Calculated properties

Rb2ThPbS4 in No. 10
functional: MACE-MPA-0 (machine-learned potential)
bulk modulus: 33 GPa

NbTi2SnS8 in No. 5, two-dimensional (2D) nanosheet, thickness 1 layer
functional: rev-vdW-DF2
remark: doubtful: it includes the strain energy of another functional's geometry
formation energy per atom: -1.02 eV/atom

La3RhAu in No. 63, (110) slab, film thickness 11.7 Å
functional: PET-MAD-S 1.6 (machine-learned potential)
surface energy per unit area: 0.97 J/m2

NaBC in P63/mmc, Ge substituting for B, 1 in 18
functional: HSE06
remark: doubtful: it includes the strain energy of another functional's geometry
substitution energy E_sub: 3.51 eV

CaIrGaSn in No. 36, (110) slab, film thickness 11.8 Å
functional: r²SCAN
surface energy per unit area: 1.19 J/m2

rhombohedral BaBiO3 in R-3, Se substituting for Bi (site 2 of 2), 1 in 6
functional: LDA
remark: doubtful: it includes the strain energy of another functional's geometry
substitution energy E_sub: 0.76 eV

Zr2TiMo3N6 in No. 149, neutral V_Mo (site 1 of 3), 36-atom supercell, referenced to the pure elements
functional: r2SCAN+D3(BJ)
E_form: 1.57 eV

Cr23C6 in No. 225, Cl_C, 1/6 substitution
functional: r²SCAN
DOS near EF (about ±0.4 eV): 0.848 states/eV per atom

Nb7Au in No. 123, Ta_Nb (site 3 of 3), 1/28 substitution
functional: SOGGA
substitution energy E_sub: 0.00 eV

SrCuBiS3 in No. 11
functional: HSE06
computed direct gap Eg,dir: 1.924 eV

beta-Ti3Au in No. 223
functional: HISS
DOS near EF (about ±0.4 eV): 0.624 states/eV per atom

vacancy-ordered double perovskite Rb2PtCl6, Sr_Rb, 1/8 substitution
functional: r²SCAN
remark: doubtful
total spin magnetic moment of the cell: 0.250 μ_B
largest local magnetic moment (spin contribution): 0.033 μ_B